Formula, Symmetry, Method, Result
Br6CsSnTi, C2, r2SCAN+U+rVV10, electron effective mass in a direction tilted 2 degrees from the a axis 4.5 m₀; electron effective mass along a direction 2° from the reciprocal axis c* 18 m₀
BaS4Tm2, Pnma, r2SCAN+rVV10, conduction-band effective mass along b 0.28 m₀; electron effective mass along c 0.61 m₀; a-axis electron effective mass 0.99 m₀